Computed values

Calculations on N8Si3Zr3 [R-3m] with DFT-PBE yield an effective mass of electrons of 0.52 m0.